First-principles data

Within r2SCAN, K2RbTlCd2Si2S8 [P222] (remark: doubtful: the cell and its end members may not have kept one structure) is found to have a KTlCdSiS₄–KRbCdSiS₄ mixing energy (I222 endmembers as reference) of 1.159 meV per atom.